Simulation summary

| compound | case | functional | remark | result |
|---|---|---|---|---|
| reaction Ru(PhEt)(chd)* → Ru(cyclo[C(CH2CH2)CHCHCHCHCH])(chd)* + H* on Ru(10-15) precovered with 5.9 O per nm² | 1.69 nm² cell, PhEt: ethylbenzene, chd: 1,3-cyclohexadiene | harmonic transition-state theory on r²SCAN+rVV10//rev-vdW-DF2 | the same calculation in rev-vdW-DF2 missed its lab check on clean surfaces' barriers; a bond is so stretched that an adsorbate may be little more than its pieces; the layer rearranges into a higher form than its reference, and a lower one may exist; the search may have missed a lower arrangement of the layer; may be too fast, as any rise to the separated fragments isn't counted | 200 °C forward rate constant, log10(k/s⁻¹) 6.8; 300 °C forward rate constant, log10(k/s⁻¹) 7.8; 400 °C forward rate constant, log10(k/s⁻¹) 8.5 |
| reaction Ir(cod)(Cp)* → Ir(Cp)* + cod* on Ir(211) precovered with 7.7 NH per nm² | 1.82 nm² cell, cod: 1,5-cyclooctadiene | harmonic transition-state theory on r²SCAN+rVV10//rev-vdW-DF2 | the same calculation in rev-vdW-DF2 missed its lab check on clean surfaces' barriers; an adsorbate's ring lies on the surface, and has nearly left its metal; DFT didn't follow the whole path; may be too fast, as any rise to the separated fragments isn't counted | 200 °C forward rate constant, log10(k/s⁻¹) -15.5; 300 °C forward rate constant, log10(k/s⁻¹) -10.0; 400 °C forward rate constant, log10(k/s⁻¹) -6.2 |
| the reaction SiH2I2* → SiHI2* + H* on Si-terminated tetragonal MoSi2(112) precovered with 8.1 Cl per nm² | 1.24 nm² cell | harmonic transition-state theory on optB88-vdW//rev-vdW-DF2 | the same calculation in rev-vdW-DF2 missed its lab check on clean surfaces' barriers; the surface itself rearranges; the layer has a lower arrangement that the search missed; the layer rearranges into a higher form than its reference, and a lower one may exist; may include a further rebuilding of the surface | 200 °C forward rate constant, log10(k/s⁻¹) -12.8; 300 °C forward rate constant, log10(k/s⁻¹) -8.5; 400 °C forward rate constant, log10(k/s⁻¹) -5.4 |
| reaction HfCp2Cl2* + SiCl3* → HfCp2Cl* + SiCl4* on Si-terminated HfSi(210) (axes b < c < a) | - | harmonic transition-state theory on optB88-vdW//rev-vdW-DF2 | the same calculation in rev-vdW-DF2 missed its lab check on barriers; only an estimate, as no saddle converged; further bonds break past the saddle | log10 k$_{fwd}$ (s⁻¹ per site, unit coverages) at 200 °C -11.7; log10 k$_{fwd}$ (s⁻¹ per site, unit coverages) at 300 °C -7.3; log10 k$_{fwd}$ (s⁻¹ per site, unit coverages) at 400 °C -4.2 |
| decomposition of RuF5* to RuF4* + F* on Ru/Si-terminated RuSi(110) in the CsCl structure type, preloaded with 4.1 I/nm² | 0.97 nm² of surface per periodic cell | harmonic transition-state theory on optB88-vdW//rev-vdW-DF2 | the same calculation in rev-vdW-DF2 missed its lab check on clean surfaces' barriers; the surface itself rearranges; an adsorbed state may be short-lived; it may split as it lands; the layer rearranges into a higher form than its reference, and a lower one may exist; no saddle, as the path falls straight to the products; may be too fast, as any rise to the separated fragments isn't counted | 200 °C forward rate constant, log10(k/s⁻¹) 13.0; 300 °C forward rate constant, log10(k/s⁻¹) 13.1; 400 °C forward rate constant, log10(k/s⁻¹) 13.1 |
| dissociation of AlH(CH$_{3}$)$_{2}$* into AlH(CH$_{3}$)* and CH$_{3}$* on the Al-terminated RuAl(100) slab precovered by PF$_{3}$ at 1.9 per nm² | surface cell area 1.07 nm² | harmonic transition-state theory on RPBE//rev-vdW-DF2 | it may split as it lands | 200 °C forward rate constant, log10(k/s⁻¹) 5.1; 300 °C forward rate constant, log10(k/s⁻¹) 6.6; 400 °C forward rate constant, log10(k/s⁻¹) 7.6 |
| the reaction SiHCl3* → SiHCl2* + Cl* on Ni-terminated δ-Ni2Si(100) (axes b < a < c) precovered with 22.9 Ni per nm² | 1.05 nm² cell | harmonic transition-state theory on r²SCAN+rVV10//rev-vdW-DF2 | the same calculation in rev-vdW-DF2 missed its lab check on clean surfaces' barriers; may include the slab's own magnetism; an adsorbed state may be short-lived; it may split as it lands; the saddle is mainly another motion than the bond's breaking | 200 °C forward rate constant, log10(k/s⁻¹) 8.9; 300 °C forward rate constant, log10(k/s⁻¹) 9.5; 400 °C forward rate constant, log10(k/s⁻¹) 9.9 |
| elementary step Si$_{2}$H$_{6}$* → SiH$_{3}$SiH$_{2}$* + H* on the Si termination of TaSi$_{2}$(10$\bar{1}$2) at 6.5 nm⁻² I precoverage | surface cell area 1.53 nm² | harmonic transition-state theory on RPBE//rev-vdW-DF2 | the surface itself rearranges; an adsorbed state may be short-lived; the layer rearranges into a higher form than its reference, and a lower one may exist; the search may have missed a lower arrangement of the layer; the reactant is unbound in this method, so this means little | 200 °C forward rate constant, log10(k/s⁻¹) -10.2; 300 °C forward rate constant, log10(k/s⁻¹) -6.6; 400 °C forward rate constant, log10(k/s⁻¹) -4.1 |
| AlHCl2* → AlCl2* + H* on D0₂₃-ZrAl3(110), Al-terminated | - | harmonic transition-state theory on optB88-vdW//rev-vdW-DF2 | the same calculation in rev-vdW-DF2 missed its lab check on barriers | 200 °C forward rate constant, log10(k/s⁻¹) 10.6; 300 °C forward rate constant, log10(k/s⁻¹) 11.2; 400 °C forward rate constant, log10(k/s⁻¹) 11.6; lg(k$_{rev}$/s⁻¹) at 300 °C, site-normalised, unit coverages 12.0; log₁₀ of the surface reaction probability per collision from the gas phase at 300 °C 0.0 |
| the reaction Si3H8* → SiH3SiH2* + SiH3* on Ni/Si-terminated NiSi(111) precovered with 1.9 (EtCp) per nm² | 1.54 nm² cell | harmonic transition-state theory on RPBE//rev-vdW-DF2 | the barrier may be too high, as the path starts above the reactants' lowest state; the saddle has no imaginary mode on a rigid slab; an earlier saddle may be higher; the reactant is unbound in this method, so this means little | 200 °C forward rate constant, log10(k/s⁻¹) 5.6; 300 °C forward rate constant, log10(k/s⁻¹) 6.7; 400 °C forward rate constant, log10(k/s⁻¹) 7.5 |
| H-transfer step from adsorbed AlHCl2 to the Co(0001) surface, AlHCl2* → AlCl2* + H* | - | harmonic transition-state theory on RPBE//rev-vdW-DF2 | a bond is so stretched that an adsorbate may be little more than its pieces; no saddle, as the path falls straight to the products | 200 °C forward rate constant, log10(k/s⁻¹) 13.0; 300 °C forward rate constant, log10(k/s⁻¹) 12.9; 400 °C forward rate constant, log10(k/s⁻¹) 12.7 |
| the reaction CH3CH(CH3)OH* → CH3CH(CH2)OH* + H* on Mo(110) precovered with 1.8 CH2CHCHCH2 per nm² | 1.12 nm² cell | harmonic transition-state theory on RPBE//rev-vdW-DF2 | the layer has a lower arrangement that the search missed; may be too fast, as any rise to the separated fragments isn't counted; the reactant is unbound in this method, so this means little | 200 °C forward rate constant, log10(k/s⁻¹) 4.8; 300 °C forward rate constant, log10(k/s⁻¹) 6.1; 400 °C forward rate constant, log10(k/s⁻¹) 7.0 |
| the reaction CCHCHCHCC* → CCHCHCHC* + C* on Rh(100) | - | harmonic transition-state theory on r²SCAN+rVV10//rev-vdW-DF2 | the same calculation in rev-vdW-DF2 missed its lab check on barriers | 200 °C forward rate constant, log10(k/s⁻¹) 1.5; 300 °C forward rate constant, log10(k/s⁻¹) 3.6; 400 °C forward rate constant, log10(k/s⁻¹) 5.0; lg(k$_{rev}$/s⁻¹) at 300 °C, site-normalised, unit coverages -4.1 |
| reaction Sc(Me-amd)Cp2* → Sc(cyclo[CCHCHCHCH])(Me-amd)(Cp)* + H* on Al/Sc-terminated Al3Sc(111) precovered with 2.0 (Cp) per nm² | 2.03 nm² cell, Me-amd: N,N'-dimethylacetamidinate | harmonic transition-state theory on RPBE//rev-vdW-DF2 | may be too fast, as any rise to the separated fragments isn't counted; the reactant is unbound in this method, so this means little | 200 °C forward rate constant, log10(k/s⁻¹) -4.2; 300 °C forward rate constant, log10(k/s⁻¹) -1.3; 400 °C forward rate constant, log10(k/s⁻¹) 0.7 |
| surface CoH(PF$_{3}$)$_{4}$ splitting into CoH(PF$_{3}$)$_{3}$ and PF$_{3}$, all adsorbed, on Co/Si-terminated CoSi(100) precovered with 2.6 PF$_{3}$ per nm² | surface cell area 1.56 nm² | harmonic transition-state theory on RPBE//rev-vdW-DF2 | an earlier saddle may be higher; may be too fast, as any rise to the separated fragments isn't counted; the reactant is unbound in this method, so this means little | 200 °C forward rate constant, log10(k/s⁻¹) 5.1; 300 °C forward rate constant, log10(k/s⁻¹) 6.4; 400 °C forward rate constant, log10(k/s⁻¹) 7.3 |
| reaction OH* → H* + O* on Al/Cu-terminated θ-CuAl2(101) | - | harmonic transition-state theory on optB88-vdW//rev-vdW-DF2 | the same calculation in rev-vdW-DF2 missed its lab check on barriers | 200 °C forward rate constant, log10(k/s⁻¹) 6.1; 300 °C forward rate constant, log10(k/s⁻¹) 7.3; 400 °C forward rate constant, log10(k/s⁻¹) 8.1; lg(k$_{rev}$/s⁻¹) at 300 °C, site-normalised, unit coverages -0.4 |
| elementary step NbBr$_{5}$* → NbBr$_{4}$* + Br* on the Si termination of NbSi$_{2}$(10$\bar{1}$2) at 9.8 nm⁻² H precoverage | surface cell area 1.53 nm² | harmonic transition-state theory on RPBE//rev-vdW-DF2 | the surface itself rearranges; the layer rearranges into a higher form than its reference, and a lower one may exist; it may split as it lands; may be too fast, as any rise to the separated fragments isn't counted; the reactant is unbound in this method, so this means little | 200 °C forward rate constant, log10(k/s⁻¹) 11.5; 300 °C forward rate constant, log10(k/s⁻¹) 11.8; 400 °C forward rate constant, log10(k/s⁻¹) 11.9 |
| *CH$_{3}$CHCH$_{3}$ → *CH$_{3}$CCH$_{3}$ + *H on Ni$_{2}$Al$_{3}$(10$\bar{1}$1) (Al-terminated) | - | harmonic transition-state theory on r²SCAN+rVV10//rev-vdW-DF2 | the same calculation in rev-vdW-DF2 missed its lab check on barriers | 200 °C forward rate constant, log10(k/s⁻¹) 0.1; 300 °C forward rate constant, log10(k/s⁻¹) 2.4; 400 °C forward rate constant, log10(k/s⁻¹) 4.1; lg(k$_{rev}$/s⁻¹) at 300 °C, site-normalised, unit coverages 3.6 |
| dissociation of adsorbed N$_{2}$ into 2 N adatoms on the Al-terminated NiAl(100) surface | - | harmonic transition-state theory on RPBE//rev-vdW-DF2 | - | 200 °C forward rate constant, log10(k/s⁻¹) 4.2; 300 °C forward rate constant, log10(k/s⁻¹) 5.8; 400 °C forward rate constant, log10(k/s⁻¹) 6.9; lg(k$_{rev}$/s⁻¹) at 300 °C, site-normalised, unit coverages -11.7; log₁₀ of the surface reaction probability per collision from the gas phase at 300 °C -9.9 |
| reaction Hf(cyclo[C(CH2)CHCHCHCH])(CH3O)(MeCp)(CH3)* → Hf(CH3O)(MeCp)(CH3)* + cyclo[C(CH2)CHCHCHCH]* on Hf/N-terminated HfN(100) | - | harmonic transition-state theory on r²SCAN+rVV10//rev-vdW-DF2 | the same calculation in rev-vdW-DF2 missed its lab check on barriers; an adsorbate's ring lies on the surface, and has nearly left its metal; the saddle has no imaginary mode on a rigid slab | 200 °C forward rate constant, log10(k/s⁻¹) 9.0; 300 °C forward rate constant, log10(k/s⁻¹) 9.8; 400 °C forward rate constant, log10(k/s⁻¹) 10.4 |